- (101)-oriented MnP-type AsMo surface: RPBE RPBE molecular adsorption energy of CO -1.38 eV